Task: estimate the DFT-r2SCAN result for Ca2AsN3 in Cmce.
Answer: formation energy -0.8 eV/atom

Q: What does DFT-r2SCAN give for Nb2RhZn in P4/mmm, no. 123?
A: The formation energy is -0.3 eV/atom.

Task: estimate the r2SCAN+U+rVV10 result for VIBr in P21/m, no. 11.
Answer: formation energy -1.0 eV/atom

Q: What does DFT-r2SCAN give for LiVO2Cl2 in P21, no. 4?
A: The formation energy is -2.1 eV/atom.

Task: estimate the DFT-r2SCAN result for Mn7Al12 in P-1, no. 2.
Answer: formation energy -0.2 eV/atom

Q: What does DFT-r2SCAN give for Hf2Cr3Fe in C2/m, no. 12?
A: The formation energy is 0.0 eV/atom.

Q: What does DFT-r2SCAN give for CaAu2GaAl in P4/nmm, no. 129?
A: The formation energy is -0.7 eV/atom.

Q: What does DFT-r2SCAN give for Mn2Pd2PtAu2 in C2/m, no. 12?
A: The formation energy is -0.4 eV/atom.

Q: What does DFT-r2SCAN give for Mg2Zr2NiPtZn2 in P-4m2, no. 115?
A: The formation energy is -0.5 eV/atom.

Task: estimate the DFT-r2SCAN result for YCo4Si2 in P42/mnm, no. 136.
Answer: formation energy -0.4 eV/atom

Q: What does DFT-r2SCAN give for Sc3AgZn8 in R3m?
A: The formation energy is -0.3 eV/atom.

Task: estimate the DFT-r2SCAN result for Sc3IrGa3 in C2/m.
Answer: formation energy -0.8 eV/atom

Q: What does r2SCAN+rVV10 give for Rb3CeSc2S6 in C2/m?
A: The formation energy is -2.0 eV/atom.

Q: What does r2SCAN+U give for YNi4Au3O12 in Im-3, no. 204?
A: The formation energy is -1.1 eV/atom.

Q: What does DFT-r2SCAN give for Sr3Zn4Ga4 in Immm, no. 71?
A: The formation energy is -0.4 eV/atom.

Task: estimate the r2SCAN+rVV10 result for Cs3YTh2Se6 in C2/m, no. 12.
Answer: formation energy -1.9 eV/atom